DFT results

ωB97X-D3(BJ) gives gaseous Nb(NtBu)(NEt2) (name: (tert-butylimido)(diethylamido)niobium) (remark: a ground state's spin is unsure) a shortest central atom–ligand distance d(Nb–N) of 1.753 Å, a longest center-to-ligand Nb–N distance of 2.000 Å and an angle between two Nb–N bonds of 115 deg. PBEsol ΔSCF on r2SCAN+rVV10 geometries predicts that an O atom (in a molecule with no bond to the surface; bonded to H and C; donating an H bond to O) of intact adsorbed acetic acid on (2×1)-reconstructed Si(100) surface with one Si–OH and one Si–H per dimer, all Si–OH on the same side of the row (adsorption density 0.85 nm⁻²) (remark: not checked against measurements; at best metastable, as a reacted form is lower) has an O 1s binding energy shift relative to O bonded to H and C in gas-phase AcOH of -2.10 eV. r2SCAN meta-GGA predicts that the (111) CTB in cubic CdTe (cadmium telluride) [F-43m] (rotation twin, electron density of 10×10²⁰ /cm³ in the conduction band) (remark: not checked against measurements) has a fault energy per unit area of 10.9 mJ/m². r2SCAN on r2SCAN+rVV10 geometries predicts that a W atom (in F5W; bonded to 5 F, and to 2 O of the surface) of reacted WF6 (split into F5W (on O and Zr) and F (on Zr)) on pristine (-111) facet of m-ZrO2 (adsorption density 0.75 nm⁻²) (remark: other products may be lower; less sure, as electrons probably drifted into a level that the hole pulls down) has an atoms-in-molecules (AIM) charge on W with the core vacancy present and its charge counted of 3.08 e and an extra electrons in the adsorbate's Bader volumes with the core hole relative to the ground state (overestimate of charge transfer) of 0.66. RPBE + defect scattering theory gives Ir_Nb in cubic Nb (niobium) [Im-3m] a specific residual resistivity (dilute limit) of 1.88 μΩ cm per at.%. r2SCAN meta-GGA gives the 12 O atoms (those within 4 Å of the defect) at an O vacancy (charge 0; the missing O was bonded to 2 In and 2 Zn; nearest metals Zn at 1.8 Å, In at 1.9 Å, Zn at 2.2 Å, In at 2.5 Å and In at 2.9 Å) in amorphous oxide with a metal composition of In:Ga:Zn = 2:1:2 (remark: not checked against measurements; a learned potential made the glass; it may ionize in a larger cell) a mean O 1s binding energy shift in the initial-state approximation, relative to the same atoms without the defect of 0.11 eV. rev-vdW-DF2 with HSE06 band edges predicts that interstitial Mg in diamond-cubic Ge [Fd-3m] (with the pure elements as reservoirs) (remark: an unsure finite-size correction; a lower state may be missing; not checked against measurements) has an E_form (EF at midgap) of 1.85 eV and a favoured charge state with the Fermi energy at the middle of the band gap of 2 e. HSE06 hybrid DFT gives S_O in monoclinic hafnium oxide (3-fold Hf-coordinated O site, mean distance 2.08 Å, total magnetic moment 1 μB for q = +1 and 0 μB for q = 0) (remark: it has rearranged away from the named sites; one charge is never the lowest (negative U); such values missed their lab check) an emission linewidth at 0 K for electron capture by the +1 charge state of 0.61 eV. HSE06 hybrid DFT gives Pd_i in 4H-silicon carbide (remark: a lower state may be missing; a further charge may be stable; a charge may not be stable; this method missed its lab check) a q_max (stable charge states) of 2 e. RPBE//rev-vdW-DF2 predicts that conversion of surface-bound cyclo[CH(O)CHCHCHCHCH] to cyclo[CCHCH(O)CHCHCH] by O adatoms, with OH* as co-product, on Ir(111) (remark: not checked against measurements) has an energy change of the surface reaction, each species adsorbed on its own of 0.80 eV. ωB97M-V/SMD//B3LYP-D4 gives the NH3-assisted Si(NH2)2F-NHSiH3 + H2O reaction (aqueous Si–N cleavage, silicon nitride cluster model) (microsolvated by 3 extra waters, 1 mol/L etchant, associative route) (remark: this method missed its lab check) a ΔG(separated reactants → adduct Int4) at 25 °C of 13.7 kJ mol⁻¹, a G(TS5, Si–N cleavage) − G(separated reactants) at 25 °C of 28.4 kJ mol⁻¹ and a Gibbs free energy of the product complex relative to the separated reactants at 25 °C of -42.1 kJ mol⁻¹. HSE06 on r2SCAN geometries predicts that [001](100) slip in monoclinic Ga2O3 (gallium oxide) [C2/m] (slip between neighbouring atomic layers 1.82 Å apart, cell setting with b < c < a) (remark: not checked against measurements) has an unstable SFE with out-of-plane relaxation only of 1401 mJ/m². transition-state theory on optB88-vdW//r2SCAN+rVV10 (no better than guessing on published processes) gives the initial uptake of HfCl4 after the inhibitor 2,2,6,6-tetramethyl-3,5-heptanedione (enol) (100 Pa; a layer with a one-molecule gap in each cell wherever it stays) on bare Cu(111) versus amorphous SiO2 with 4.1 OH per nm² (precursor at 10 Pa) (remark: r2SCAN+rVV10 missed its lab check on sticking probabilities; first steps on ideal surfaces, not a film's selectivity; one patch of a glass that a learned potential made; the limits are for a further step that takes 1 s or no time; the slab has a lower form; this approach missed its lab check on selectivity; uptake on Cu(111) is rough; uptake on SiO2 may be too low) a minimum log10 ratio of the uptake rate on Cu(111) to that on SiO2 at 150 °C of -4.0, a minimum log10 ratio of the uptake rate on Cu(111) to that on SiO2 at 250 °C of -6.3, a minimum log10 ratio of the uptake rate on Cu(111) to that on SiO2 at 350 °C of -10.6, an upper end of the range of log10(rate on Cu(111) / rate on SiO2) for uptake at 150 °C of 0.0, an upper end of the range of log10(rate on Cu(111) / rate on SiO2) for uptake at 250 °C of 0.0 and an upper end of the range of log10(rate on Cu(111) / rate on SiO2) for uptake at 350 °C of 0.0. rev-vdW-DF2//r2SCAN+rVV10 predicts that the reaction N-H* + AlMe2(OiPr) → N-AlMe(OiPr)* + CH4 (first ligand exchange) on AlN(10-10), with one NH2 on each top Al and one H on each top N (0.93 nm² cell) (remark: not checked against measurements) has a pre-reaction adsorption energy, negative when bound of -1.50 eV and an energy of the separated products relative to the separated reactants, at the best site found of -2.66 eV. ωB97M-V without VV10//ωB97X-D3(BJ) gives gaseous Co(acac)2 (name: bis(acetylacetonato)cobalt) a permanent dipole moment of 0.02 D. r2SCAN on HSE06 geometries gives a vacancy of Hf in HfSiO4 [I41/amd] (charge -3, spin 1/2, about Cs symmetry, nucleus: Hf with 8 O at 1.96 to 2.36 Å, 2.35 Å from the atom with the most spin) (remark: this charge is never the stable one) an integrated spin magnetization in the atom's Voronoi volume of -0.009 electrons.